Simulation summary

According to r2SCAN meta-GGA, Cl1 La1 Se1 (Pnma, No. 62) has a theoretical energy gap of 1.71 eV. According to r2SCAN meta-GGA, ordered KLi<sub>2</sub>Sb<sub>0.5</sub>As<sub>0.5</sub> (Pmm2, No. 25) (+1.5% biaxial strain in the (001) plane) has a strong-absorption onset (α = 10 μm⁻¹) of 2.499 eV, a reflectance at 589 nm of 24.66 %, a real part of the complex refractive index at 589 nm of 2.966, a k (589 nm) of 0.131, a real part of the complex refractive index at 193 nm of 0.889 and a k (193 nm) of 1.486. According to DFT (PBEsol), H1 K1 P1 (P1, No. 1) (remark: doubtful: two programs disagree under PBEsol) has an average volume per atom of 23.9 Å³/atom. According to DFT-LDA, TaW3S7Te (P3m1) has a density of states within about 0.4 eV of the Fermi energy of 0.204 states/eV per atom. At the GFN1-xTB (tight binding) level, GaAl5P6 (P31m) (+0.5% uniaxial strain along [11-20]) shows a strain energy per atom of 0.177 meV/atom and a stress along the uniaxial loading direction (positive for tension) of 0.506 GPa. At the HSE06 hybrid DFT level, Al1 Ge1 Mn2 Pd2 Ti2 (P-4m2, No. 115) shows a theoretical energy gap of 0.00 eV. At the HSE06+BSE level, ordered Hf<sub>0.5</sub>Ti<sub>0.5</sub>GeO<sub>4</sub> (I-4, No. 82) (+0.8% biaxial strain in the (001) plane) shows an E<sub>b</sub>^exc of the direct-exciton ground state of 0.791 eV, a spectral position of the lowest-energy bright exciton of 3.436 eV, a reflectance at 589 nm of 15.45 % and a real part of the complex refractive index at 589 nm of 2.295. According to r2SCAN meta-GGA, ordered InAs<sub>0.25</sub>P<sub>0.25</sub>Sb<sub>0.5</sub> (I-4, No. 82) (+1.5% shear strain between [001] and [110]) has a strain energy per atom of 0.772 meV/atom and a shearing stress (τ) of 0.533 GPa. At the r2SCAN meta-GGA level, Cd3HgTe4 (Fmm2) (+1.5% uniaxial strain along [110]) shows a conduction-band effective mass of 0.06 m₀. At the PET-MAD-S 1.6 (machine-learned potential) level, F6 I1 Rb1 (R-3m, No. 166) shows a shear modulus (VRH average) of 5.15 GPa, an isotropic Young's modulus in the Voigt–Reuss–Hill (VRH) scheme of 13.73 GPa, an elastic stiffness constant C<sub>11</sub> of 28.84 GPa, an elastic stiffness constant C<sub>12</sub> of 9.63 GPa, an elastic stiffness constant C<sub>13</sub> of 6.12 GPa and an elastic stiffness constant C<sub>33</sub> of 23.62 GPa. According to vdW-DF3-opt2, C6H8As2O4 (P21/c) has a theoretical energy gap of 0.00 eV. At the HLE17 level, ordered FeTe<sub>0.5</sub>Se<sub>0.5</sub>S (Pm, No. 6) (+2% biaxial strain in the (100) plane) (remark: doubtful: the gap is so narrow that the bands may be crossed or inverted) shows a theoretical energy gap of 0.10 eV.